wurtzite GaN in P6_3mc, no. 186, vacancy-Mn pair (V_{N}–Mn_{Ga}), charge +3, spin 2, about Cs symmetry, nucleus: Ga with 4 N at 1.93 to 1.99 Å, 3.12 Å from the atom with the most spin, mean of 2 alike by HSE06 hybrid DFT => e²qQ/h for ⁶⁹Ga 14.3 MHz, quadrupolar asymmetry parameter ηQ 0.24, integrated spin magnetization in the atom's Voronoi volume 0.009 electrons, s contribution to the site's PAW-sphere spin magnetisation 0.003 electrons, p-projected spin magnetization within the atom's PAW sphere 0.007 electrons